{"formula": "orthorhombic GaMnB", "sg": "Cmmm", "xc": "r2SCAN meta-GGA", "rms vibrational amplitude of manganese along a single axis at T = 0 K [angstrom]": 0.038, "rms vibrational amplitude of gallium along a single axis at T = 0 K [angstrom]": 0.044, "rms vibrational amplitude of boron along a single axis at T = 0 K [angstrom]": 0.055}
{"formula": "alpha-beryllium diiodide", "case": "electrons in the conduction band", "xc": "r²SCAN + SOC", "S (300 K, doping 1e+18 cm⁻³) [μV/K]": -531, "S (300 K, doping 1e+19 cm⁻³) [μV/K]": -334, "S (300 K, doping 1e+20 cm⁻³) [μV/K]": -146, "S (300 K, doping 1e+21 cm⁻³) [μV/K]": -39}
{"formula": "monoclinic C2H6BaN8O4", "sg": "C2/c", "case": "electrons in the conduction band", "xc": "HSE06 + SOC", "S (300 K, doping 1e+18 cm⁻³) [μV/K]": -713, "S (300 K, doping 1e+19 cm⁻³) [μV/K]": -514, "S (300 K, doping 1e+20 cm⁻³) [μV/K]": -316, "S (300 K, doping 1e+21 cm⁻³) [μV/K]": -120}
{"formula": "hexagonal AlMgY3S7", "sg": "P6_3", "xc": "r2SCAN meta-GGA", "remark": "without LO-TO splitting", "highest-frequency Γ mode without LO–TO splitting [cm-1]": 479}
{"formula": "MgSeO3", "sg": "Pnma", "case": "holes", "xc": "r²SCAN + SOC", "S (600 K, doping 1e+18 cm⁻³) [μV/K]": 754, "S (600 K, doping 1e+19 cm⁻³) [μV/K]": 556, "S (600 K, doping 1e+20 cm⁻³) [μV/K]": 358, "S (600 K, doping 1e+21 cm⁻³) [μV/K]": 169}
{"formula": "orthorhombic AlInS3", "sg": "Cmc2_1", "case": "at 300 K", "xc": "r²SCAN+rVV10", "lattice thermal conductivity (k_L) [W/(m·K)]": 3.4, "isotope-pure lattice thermal conductivity (LTC) [W/(m·K)]": 3.4, "κ_lat (grain size 100 nm) [W/(m·K)]": 2.4, "phonon thermal diffusivity D_ph [mm²/s]": 1.9, "volumetric heat capacity at constant volume [MJ/(m³ K)]": 1.76, "heat-capacity-weighted anharmonic linewidth (% of frequency)": 3.1}
{"formula": "cubic GaCo4CuS8", "sg": "F-43m", "xc": "r²SCAN + SOC", "remark": "The undoped crystal's own electrons and holes change the coefficient by 10 μV/K or more up to 10¹⁸ per cm³ at 600 K and up to 10²⁰ at 900 K, and the second set's often at heavier doping and lower temperature too. Those values, of which some even have their sign reversed, hang on the gap, and on giving electrons and holes the same relaxation time. r2SCAN usually makes a gap too narrow. HSE06 gives these bands a gap of 1.56 eV", "undoped thermopower S at 600 K with relaxation time inversely proportional to the DOS [μV/K]": -721, "undoped thermopower S at 900 K with relaxation time inversely proportional to the DOS [μV/K]": -491}
{"formula": "GdBi2O4Br", "sg": "P4/mmm", "case": "at 600 K", "xc": "r2SCAN meta-GGA", "median phonon mean free path for heat conduction [nm]": 16, "median group velocity of heat-carrying phonons [km/s]": 2.1, "median lifetime of the phonons responsible for heat conduction [ps]": 7.1}